CH₃F(ad) → CH₃(ad) + F(ad) on β-Mo₂N(001) (Mo/N-terminated)
functional: harmonic transition-state theory on rev-vdW-DF2
remark: this method missed its lab check on barriers
base-10 logarithm of the forward reaction rate constant in s⁻¹ at 200 °C: 5.5
base-10 logarithm of the forward reaction rate constant in s⁻¹ at 300 °C: 6.5
base-10 logarithm of the forward reaction rate constant in s⁻¹ at 400 °C: 7.3
log10 of the backward rate constant in site⁻¹ s⁻¹ at 300 °C and unit coverages: -9.9
log10 of the reactive sticking coefficient at 300 °C: -4.7

decomposition of surface-bound NH₂NH to surface-bound NHNH and hydrogen adatom on Cu(111)
functional: harmonic transition-state theory on r2SCAN+rVV10//rev-vdW-DF2
remark: the same calculation in rev-vdW-DF2 missed its lab check on barriers
base-10 logarithm of the forward reaction rate constant in s⁻¹ at 200 °C: -1.2
base-10 logarithm of the forward reaction rate constant in s⁻¹ at 300 °C: 1.4
base-10 logarithm of the forward reaction rate constant in s⁻¹ at 400 °C: 3.3
log10 of the backward rate constant in site⁻¹ s⁻¹ at 300 °C and unit coverages: 5.0

Ti(NH)Cl(a) → TiCl(a) + NH(a), TiN(100), N/Ti termination
functional: harmonic transition-state theory on RPBE//rev-vdW-DF2
remark: the saddle has no imaginary mode on a rigid slab
base-10 logarithm of the forward reaction rate constant in s⁻¹ at 200 °C: -13.7
base-10 logarithm of the forward reaction rate constant in s⁻¹ at 300 °C: -9.1
base-10 logarithm of the forward reaction rate constant in s⁻¹ at 400 °C: -5.9
log10 of the backward rate constant in site⁻¹ s⁻¹ at 300 °C and unit coverages: 10.0

dissociation of adsorbed SiI₂N(CH₃)₂ into adsorbed N(CH₃)₂ and SiI₂ on Si-terminated C49 TiSi₂(021) (lattice parameters a < c < b)
functional: harmonic transition-state theory on RPBE//rev-vdW-DF2
remark: the saddle has no imaginary mode on a rigid slab; further bonds break past the saddle
base-10 logarithm of the forward reaction rate constant in s⁻¹ at 200 °C: 9.9
base-10 logarithm of the forward reaction rate constant in s⁻¹ at 300 °C: 10.5
base-10 logarithm of the forward reaction rate constant in s⁻¹ at 400 °C: 10.9

cleavage of adsorbed cyclo[CH(SiCl₂)CHCHCHCH] into adsorbed cyclopentadienyl and adsorbed SiCl₂ on the mixed Ni/Si-terminated NiSi(111) surface
functional: harmonic transition-state theory on rev-vdW-DF2
remark: this method missed its lab check on barriers; the barrier may be too low, as DFT didn't follow the whole path
base-10 logarithm of the forward reaction rate constant in s⁻¹ at 200 °C: 6.9
base-10 logarithm of the forward reaction rate constant in s⁻¹ at 300 °C: 8.0
base-10 logarithm of the forward reaction rate constant in s⁻¹ at 400 °C: 8.8
log10 of the backward rate constant in site⁻¹ s⁻¹ at 300 °C and unit coverages: 5.7

Ta(HBr)(NH₂)Br₄* dissociation into Ta(NH₂)Br₄* + HBr* on the nitrogen-terminated (101̄1) surface of ε-TaN
functional: harmonic transition-state theory on RPBE//rev-vdW-DF2
remark: only an estimate, as no saddle converged; a reactant or product has no intact minimum; further bonds break past the saddle
base-10 logarithm of the forward reaction rate constant in s⁻¹ at 200 °C: 12.8
base-10 logarithm of the forward reaction rate constant in s⁻¹ at 300 °C: 12.7
base-10 logarithm of the forward reaction rate constant in s⁻¹ at 400 °C: 12.6

reaction C6H6* → cyclo[CCHCHCHCHCH]* + H* on Si-terminated hexagonal MoSi2(10-11)
functional: harmonic transition-state theory on optB88-vdW//rev-vdW-DF2
remark: the same calculation in rev-vdW-DF2 missed its lab check on barriers
base-10 logarithm of the forward reaction rate constant in s⁻¹ at 200 °C: 1.6
base-10 logarithm of the forward reaction rate constant in s⁻¹ at 300 °C: 3.4
base-10 logarithm of the forward reaction rate constant in s⁻¹ at 400 °C: 4.7
log10 of the backward rate constant in site⁻¹ s⁻¹ at 300 °C and unit coverages: 1.8
log10 of the reactive sticking coefficient at 300 °C: -6.8

the reaction PF2* → PF* + F* on Rh(111)
functional: harmonic transition-state theory on optB88-vdW//rev-vdW-DF2
remark: the same calculation in rev-vdW-DF2 missed its lab check on barriers
base-10 logarithm of the forward reaction rate constant in s⁻¹ at 200 °C: 4.5
base-10 logarithm of the forward reaction rate constant in s⁻¹ at 300 °C: 5.9
base-10 logarithm of the forward reaction rate constant in s⁻¹ at 400 °C: 7.0
log10 of the backward rate constant in site⁻¹ s⁻¹ at 300 °C and unit coverages: 8.9

decomposition of surface-bound N₂O to surface-bound NO and nitrogen adatom on Co(0001)
functional: harmonic transition-state theory on RPBE//rev-vdW-DF2
remark: the reactant is unbound in this method, so this means little
base-10 logarithm of the forward reaction rate constant in s⁻¹ at 200 °C: 8.7
base-10 logarithm of the forward reaction rate constant in s⁻¹ at 300 °C: 9.4
base-10 logarithm of the forward reaction rate constant in s⁻¹ at 400 °C: 9.9

Pt(CH₃)₂(a) → Pt(CH₃)(a) + CH₃(a) on the platinum (111) surface
functional: harmonic transition-state theory on optB88-vdW//rev-vdW-DF2
remark: the same calculation in rev-vdW-DF2 missed its lab check on barriers; no saddle, as the path falls straight to the products
base-10 logarithm of the forward reaction rate constant in s⁻¹ at 200 °C: 8.0
base-10 logarithm of the forward reaction rate constant in s⁻¹ at 300 °C: 8.8
base-10 logarithm of the forward reaction rate constant in s⁻¹ at 400 °C: 9.3
log10 of the backward rate constant in site⁻¹ s⁻¹ at 300 °C and unit coverages: 8.6

reaction Co(Me-amd)* + H* → Co* + HMe-amd* on Co/Si-terminated CoSi(100), HMe-amd: N,N'-dimethylacetamidine, Me-amd: N,N'-dimethylacetamidinate
functional: harmonic transition-state theory on rev-vdW-DF2
remark: this method missed its lab check on barriers; the saddle is only one stage's, and another may be higher; DFT didn't follow the whole path
log₁₀(k_1/s⁻¹), forward step, per site with θ = 1 for each adsorbed reactant, T = 200 °C: -3.2
log₁₀(k_1/s⁻¹), forward step, per site with θ = 1 for each adsorbed reactant, T = 300 °C: -0.3
log₁₀(k_1/s⁻¹), forward step, per site with θ = 1 for each adsorbed reactant, T = 400 °C: 1.8
log10 of the backward rate constant in site⁻¹ s⁻¹ at 300 °C and unit coverages: 8.0

decomposition of surface-bound COOH to surface-bound COH and oxygen adatom on Mo(321)
functional: harmonic transition-state theory on RPBE//rev-vdW-DF2
base-10 logarithm of the forward reaction rate constant in s⁻¹ at 200 °C: 3.1
base-10 logarithm of the forward reaction rate constant in s⁻¹ at 300 °C: 4.8
base-10 logarithm of the forward reaction rate constant in s⁻¹ at 400 °C: 5.9
log10 of the backward rate constant in site⁻¹ s⁻¹ at 300 °C and unit coverages: -3.9

TaBr₂(a) + H(a) → TaBr(a) + HBr(a) on Al₃Ta(110) (Al-terminated)
functional: harmonic transition-state theory on optB88-vdW//rev-vdW-DF2
remark: the same calculation in rev-vdW-DF2 missed its lab check on barriers
log₁₀(k_1/s⁻¹), forward step, per site with θ = 1 for each adsorbed reactant, T = 200 °C: -6.5
log₁₀(k_1/s⁻¹), forward step, per site with θ = 1 for each adsorbed reactant, T = 300 °C: -3.0
log₁₀(k_1/s⁻¹), forward step, per site with θ = 1 for each adsorbed reactant, T = 400 °C: -0.5
log10 of the backward rate constant in site⁻¹ s⁻¹ at 300 °C and unit coverages: 12.3

*Al(C₂H₅) → *Al + *C₂H₅ on Al₃Sc(111), Al/Sc-terminated
functional: harmonic transition-state theory on RPBE//rev-vdW-DF2
base-10 logarithm of the forward reaction rate constant in s⁻¹ at 200 °C: -1.1
base-10 logarithm of the forward reaction rate constant in s⁻¹ at 300 °C: 1.4
base-10 logarithm of the forward reaction rate constant in s⁻¹ at 400 °C: 3.2
log10 of the backward rate constant in site⁻¹ s⁻¹ at 300 °C and unit coverages: 7.3

reaction Ru(tmm)(CO)2* → Ru(tmm)(CO)* + CO* on Ru/Si-terminated CsCl-type RuSi(110), tmm: trimethylenemethane
functional: harmonic transition-state theory on rev-vdW-DF2
remark: this method missed its lab check on barriers
base-10 logarithm of the forward reaction rate constant in s⁻¹ at 200 °C: 9.2
base-10 logarithm of the forward reaction rate constant in s⁻¹ at 300 °C: 9.8
base-10 logarithm of the forward reaction rate constant in s⁻¹ at 400 °C: 10.3
log10 of the backward rate constant in site⁻¹ s⁻¹ at 300 °C and unit coverages: 6.6

reaction Ru(C2H5)Cp(CO)2* → Ru(C2H5)Cp(CO)* + CO* on Ru(10-11)
functional: harmonic transition-state theory on optB88-vdW//rev-vdW-DF2
remark: the same calculation in rev-vdW-DF2 missed its lab check on barriers; the saddle is mainly another motion than the bond's breaking
base-10 logarithm of the forward reaction rate constant in s⁻¹ at 200 °C: 11.4
base-10 logarithm of the forward reaction rate constant in s⁻¹ at 300 °C: 11.7
base-10 logarithm of the forward reaction rate constant in s⁻¹ at 400 °C: 11.9
log10 of the reactive sticking coefficient at 300 °C: 0.0